Computed values

Within r2SCAN, an O atom (bonded to 1 In, 1 Ga and 1 Zn; to 1 In, 1 Ga and 2 Zn without the defect; 2.64 Å from the defect) at an O vacancy (charge 0; the missing O was bonded to 1 In, 1 Ga and 1 Zn; nearest metals Zn at 1.6 Å, Ga at 1.9 Å, In at 1.9 Å, Ga at 2.6 Å and Ga at 3.0 Å) in amorphous InGaZnO4 (remark: such values missed their lab check; a learned potential made the glass; the sign means little, as η is near 1) is found to have a ¹⁷O QCC (C_Q) of 3.29 MHz and a quadrupolar asymmetry parameter η_Q of 0.93.